Calculated properties

Calculations on hcp rhenium (space group P63/mmc) (+1.2% (0001) biaxial strain) with DFT (r2SCAN) yield a phonon-limited resistivity at 300 K of 20 μΩ cm. In experiments on unstrained Re (hexagonal, P63/mmc), the resistivity is 19.3 μΩ cm (298 K).

Calculations on rock-salt TiN (space group Fm-3m) (+0.5% biaxial strain in the (110) plane) with DFT-PBEsol yield a phonon-limited resistivity at 300 K of 15 μΩ cm. In the lab, unstrained TiN (Fm-3m) shows a resistivity of 25 μΩ cm (bulk).